[r²SCAN] InGaZnO4 (amorphous, low density, 4.75 g/cm³), O atom (bonded to 2 In, 1 Ga and 1 Zn at 1.91 to 2.27 Å), pristine, quenched model 4 (remark: such values missed their lab check; a learned potential made the glass): quadrupole coupling C_Q of ¹⁷O = 2.01 MHz, field-gradient asymmetry η = 0.25
[LAK on r2SCAN geometries] amorphous In-Ga-Zn-O (In:Ga:Zn = 4:1:1), O atom (bonded to 1 In, 1 Ga and 1 Zn; 3.08 Å from the defect) at an O vacancy (charge 0; the missing O was bonded to 1 In, 1 Ga and 2 Zn; nearest metals Ga at 1.6 Å, In at 1.7 Å, Zn at 2.4 Å, Zn at 2.5 Å and Zn at 3.5 Å) (remark: such values missed their lab check; a learned potential made the glass): quadrupole coupling C_Q of ¹⁷O = -3.44 MHz
[r2SCAN with semicore states] amorphous In-Ga-Zn-O (In:Ga:Zn = 4:2:3), O atom (bonded to 1 In, 1 Ga and 2 Zn at 1.97 to 2.15 Å), pristine, quenched model 2 (remark: such values missed their lab check; a learned potential made the glass): quadrupole coupling C_Q of ¹⁷O = 3.91 MHz
[HSE06 on r2SCAN geometries] amorphous gallium zinc oxide with an atomic Ga:Zn ratio of 2:1, O atom (bonded to 2 Ga and 1 Zn; 3.38 Å from the defect) at an O vacancy (charge 0; the missing O was bonded to 3 Ga; nearest metals Ga at 1.6 Å, Ga at 1.7 Å, Ga at 2.4 Å, Ga at 2.8 Å and Zn at 3.1 Å) (remark: such values missed their lab check; a learned potential made the glass; includes a lasting rearrangement of the glass): quadrupole coupling C_Q of ¹⁷O = 5.05 MHz
[r2SCAN with semicore states] amorphous In-Ga-Zn-O (In:Ga:Zn = 1:3:2), O atom (bonded to 2 Ga and 1 Zn at 1.82 to 1.96 Å), pristine, quenched model 7 (remark: such values missed their lab check; a learned potential made the glass): quadrupole coupling C_Q of ¹⁷O = 5.79 MHz
[LAK on r2SCAN geometries] amorphous In-Ga-Zn oxide (In:Ga:Zn = 10:1:1), O atom (bonded to 3 In and 1 Zn; 2.90 Å from the defect) at interstitial H (charge +1; as a hydroxyl; nearest metals In at 2.5 Å, In at 2.6 Å, Zn at 2.8 Å, In at 3.1 Å and Ga at 3.3 Å) (remark: such values missed their lab check; a learned potential made the glass): quadrupole coupling C_Q of ¹⁷O = 2.33 MHz
[HSE06 on r2SCAN geometries] amorphous In-Ga-Zn-O (In:Ga:Zn = 1:1:2), O atom (neighbours Ga at 1.88 Å (which has 4 O), Zn at 1.96 Å (3 O), Zn at 2.06 Å (4 O), Zn at 2.17 Å (4 O); 2.98 Å from the defect) at an O vacancy holding one H (charge -1; as H on metal; the missing O was bonded to 1 In, 1 Ga and 2 Zn; nearest metals Zn at 2.0 Å, Ga at 2.0 Å, In at 2.1 Å, Zn at 2.3 Å and Zn at 3.4 Å) (remark: such values missed their lab check; a learned potential made the glass; it may ionize in a larger cell; metals trap two of the electrons, and in HSE06 such forms are almost never as stable as charge +1): quadrupole coupling C_Q of ¹⁷O = 2.55 MHz, field-gradient asymmetry η = 0.49
[HSE06 on r2SCAN geometries] amorphous gallium zinc oxide with an atomic Ga:Zn ratio of 1:2, O atom (bonded to 4 Zn; 2.89 Å from the defect) at an O vacancy holding two H (charge 0; as two H on metals; the missing O was bonded to 1 Ga and 3 Zn; nearest metals Zn at 1.6 Å, Ga at 1.9 Å, Zn at 1.9 Å, Zn at 3.0 Å and Zn at 3.2 Å) (remark: such values missed their lab check; a learned potential made the glass): quadrupole coupling C_Q of ¹⁷O = 2.54 MHz
[LAK on r2SCAN geometries] amorphous In-Ga-Zn oxide (In:Ga:Zn = 3:1:2), O atom (of a hydroxyl; neighbours In at 2.21 Å (which has 6 O), In at 2.21 Å (5 O), In at 2.21 Å (6 O); H at 0.999 Å; 1.0 Å from the defect) at interstitial H (charge +1; as a hydroxyl; nearest metals Ga at 2.4 Å, In at 2.6 Å, In at 2.6 Å, Zn at 2.7 Å and In at 2.8 Å) (remark: such values missed their lab check; a learned potential made the glass): quadrupole coupling C_Q of ¹⁷O = -4.83 MHz, field-gradient asymmetry η = 0.57
[LAK on r2SCAN geometries] amorphous In-Ga-Zn oxide (In:Ga:Zn = 2:3:1), O atom (bonded to 3 In and 1 Ga at 1.94 to 2.33 Å), defect-free, quenched sample 2 (remark: such values missed their lab check; a learned potential made the glass; the sign means little, as η is near 1): quadrupole coupling C_Q of ¹⁷O = -1.94 MHz
[LAK on r2SCAN geometries] amorphous indium gallium oxide with an atomic In:Ga ratio of 1:2, O atom (bonded to 3 Ga; 2.73 Å from the defect) at an O vacancy holding one H (charge +1; as H on metal; the missing O was bonded to 4 Ga; nearest metals Ga at 1.8 Å, Ga at 2.0 Å, Ga at 2.2 Å, Ga at 2.2 Å and Ga at 3.3 Å) (remark: such values missed their lab check; a learned potential made the glass): quadrupole coupling C_Q of ¹⁷O = 6.35 MHz
[r²SCAN] amorphous In-Ga-Zn oxide (In:Ga:Zn = 1:2:1), O atom (bonded to 2 In, 1 Ga and 1 Zn; 3.20 Å from the defect) at an O vacancy holding one H (charge -1; as H on metal; the missing O was bonded to 2 In and 1 Ga; nearest metals Ga at 1.6 Å, In at 1.9 Å, In at 2.3 Å, In at 3.2 Å and Zn at 3.3 Å) (remark: such values missed their lab check; a learned potential made the glass; metals trap two of the electrons, and in HSE06 such forms are almost never as stable as charge +1): quadrupole coupling C_Q of ¹⁷O = 3.37 MHz, field-gradient asymmetry η = 0.57
[HSE06 on r2SCAN geometries] amorphous In-Ga-Zn-O (In:Ga:Zn = 2:1:1), O atom (bonded to 2 In, 1 Ga and 1 Zn; 3.47 Å from the defect) at an O vacancy (charge 0; the missing O was bonded to 2 In and 2 Zn; nearest metals Zn at 1.6 Å, In at 1.9 Å, In at 2.2 Å, Zn at 2.4 Å and In at 3.5 Å) (remark: such values missed their lab check; a learned potential made the glass): quadrupole coupling C_Q of ¹⁷O = -3.67 MHz
[HSE06 on r2SCAN geometries] amorphous In-Ga-Zn oxide (In:Ga:Zn = 5:1:6), O atom (neighbours Zn at 2.05 Å (which has 5 O), In at 2.12 Å (5 O), In at 2.17 Å (5 O), Zn at 2.19 Å (4 O); 2.44 Å from the defect) at an O vacancy holding two H (charge 0; as two H on metals; the missing O was bonded to 1 In and 3 Zn; nearest metals Zn at 1.9 Å, Zn at 1.9 Å, In at 2.1 Å, Zn at 2.2 Å and In at 3.6 Å) (remark: such values missed their lab check; a learned potential made the glass): quadrupole coupling C_Q of ¹⁷O = -3.27 MHz, field-gradient asymmetry η = 0.74
[HSE06 on r2SCAN geometries] amorphous In-Zn oxide (In:Zn = 2:1), O atom (bonded to 3 In and 1 Zn; 3.23 Å from the defect) at an O vacancy holding two H (charge +2; as one H on metal and a hydroxyl; the missing O was bonded to 4 In; nearest metals In at 2.1 Å, In at 2.2 Å, In at 2.7 Å, In at 3.1 Å and In at 3.5 Å) (remark: such values missed their lab check; a learned potential made the glass): quadrupole coupling C_Q of ¹⁷O = -0.95 MHz
[HSE06 on r2SCAN geometries] amorphous In-Ga oxide (In:Ga = 1:1), O atom (bonded to 1 In and 2 Ga at 1.85 to 2.09 Å) (the higher in coupling of 2 such), defect-free, quenched sample 4 (remark: such values missed their lab check; a learned potential made the glass): quadrupole coupling C_Q of ¹⁷O = 5.38 MHz
[LAK on r2SCAN geometries] amorphous In-Ga-Zn-O (In:Ga:Zn = 2:2:1), O atom (bonded to 2 Ga and 2 Zn; 3.06 Å from the defect) at interstitial H (charge -1; as a hydroxyl; nearest metals Zn at 2.3 Å, Zn at 2.4 Å, Ga at 2.7 Å, Zn at 2.7 Å and Ga at 2.7 Å) (remark: such values missed their lab check; a learned potential made the glass; the structure isn't a minimum in HSE06; metals trap two of the electrons, and in HSE06 such forms are almost never as stable as charge +1): quadrupole coupling C_Q of ¹⁷O = -3.09 MHz
[HSE06 on r2SCAN geometries] amorphous indium gallium oxide with an atomic In:Ga ratio of 1:5, O atom (bonded to 3 Ga; 3.67 Å from the defect) at an O vacancy holding one H (charge -1; as H on metal; the missing O was bonded to 3 Ga; nearest metals Ga at 1.8 Å, Ga at 1.9 Å, Ga at 2.2 Å, Ga at 3.3 Å and Ga at 3.9 Å) (remark: such values missed their lab check; a learned potential made the glass; metals trap two of the electrons, and in HSE06 such forms are almost never as stable as charge +1): quadrupole coupling C_Q of ¹⁷O = 5.10 MHz
[r²SCAN] amorphous In-Ga-Zn-O (In:Ga:Zn = 1:1:4), O atom (bonded to 1 In, 1 Ga and 1 Zn; 2.82 Å from the defect) at an O vacancy holding two H (charge 0; as two H on metals; the missing O was bonded to 2 Ga and 1 Zn; nearest metals Zn at 1.9 Å, Ga at 1.9 Å, Ga at 2.1 Å, Ga at 3.0 Å and Ga at 3.1 Å) (remark: such values missed their lab check; a learned potential made the glass; includes a lasting rearrangement of the glass): quadrupole coupling C_Q of ¹⁷O = 5.38 MHz, field-gradient asymmetry η = 0.42